Computed values

Task: estimate the PBEsol result for O3-NaTiO2.
Answer: enthalpy of formation -2.6 eV per atom

Q: What does revTPSS give for strontium hafnium sulfide (space group R-3, rhombohedral)?
A: The enthalpy of formation is -1.8 eV per atom.